Simulation summary

## K3ScPu2S6 (space group #12)
r2SCAN+rVV10 results
electron effective mass along the b axis: 13 mₑ

## K3AgPb2O6 (space group #12)
r²SCAN results
electron DOS mass mde: 0.39 mₑ
NC (300 K): 6.1e+18 cm⁻³
splitting between the lowest and second-lowest conduction bands: 2.49 eV
effective hole mass: 3.8 mₑ
hole DOS mass mdh: 5.6 mₑ
Nv at 300 K: 3.3e+20 cm⁻³

## Sr5Zn4 (space group #12)
r²SCAN results
modulus of rigidity: 7.0 GPa
elastic modulus (E): 18.8 GPa
negative ratio of transverse to axial strain: 0.34
density: 3.76 g/cm³
B: 19.2 GPa
universal elastic anisotropy (AU): 5.5

## Ba2AgHfS5 (space group #36)
HSE results
calculated E_gap: 0.00 eV

## Tl2MnF4 (space group #139)
HSE results
calculated E_gap: 3.50 eV

## Li2(UO2)3(P2O7)2 (space group #2)
r²SCAN results
modulus of rigidity: 27.8 GPa
elastic modulus (E): 70.0 GPa
negative ratio of transverse to axial strain: 0.26
density: 4.72 g/cm³
B: 46.8 GPa
universal elastic anisotropy (AU): 1.9

## La5Sn2Sb2 (space group #64)
r2SCAN+rVV10 results
total spin magnetic moment with spin-orbit coupling: 0.83 μB per formula unit

## RaCuO2 (space group #63)
r2SCAN+U results
distance between the nearest copper and oxygen atoms: 1.88 angstrom
distance between the nearest radium and oxygen atoms: 2.76 angstrom

## IrTeSe (space group P3m1)
r2SCAN+rVV10 results
electric field gradient Vzz at Te: -8.02 ×10²¹ V/m²
asymmetry parameter of the electric field gradient at Te: 0.00
electric field gradient Vzz at Se: 3.50 ×10²¹ V/m²
asymmetry parameter of the electric field gradient at Se: 0.00

## perovskite holmium manganite
r2SCAN+U results
remark: 4f levels left out; 4f moments left out
dE_g/dP: -24.1 meV/GPa
calculated dE_g/d ln V: 4.29 eV
calculated volume deformation potential of the minimum direct band gap: 4.23 eV
logarithmic volume derivative of the magnetic moment: 0.16
B: 178 GPa

## Pd7Sb3 (space group #12)
r²SCAN results
⟨q_Bader⟩(Pd): -0.24 e
⟨q_Bader⟩(Sb): 0.57 e

## Bi3SbTe6 (space group #166)
r2SCAN+rVV10 results
hole effective mass in the ab plane: 0.16 mₑ
hole effective mass along c: 0.49 mₑ

## CaMg9Au3 (space group #12)
r²SCAN results
cell volume per atom: 20.9 Å³/atom

## Ca2Pt4ZnAl3 (space group #115)
r²SCAN results
number of 5d electrons per platinum atom in filled states: 9.2
Pt 5d-band center vs. EF (occupied states): -3.87 eV
number of 3d electrons per zinc atom in filled states: 10
Zn 3d-band center vs. EF (occupied states): -7.48 eV
number of 3p electrons per aluminum atom in filled states: 2.4
Al 3p-band center vs. EF (occupied states): -3.54 eV

## TiNbPt6 (space group #123)
r²SCAN results
⟨q_Bader⟩(Ti): 1.67 e
⟨q_Bader⟩(Nb): 1.68 e
⟨q_Bader⟩(Pt): -0.56 e

## PdAuZnIn (space group F-43m)
r²SCAN results
⟨q_Bader⟩(Pd): -0.51 e
⟨q_Bader⟩(Au): -0.78 e
⟨q_Bader⟩(Zn): 0.52 e
⟨q_Bader⟩(In): 0.77 e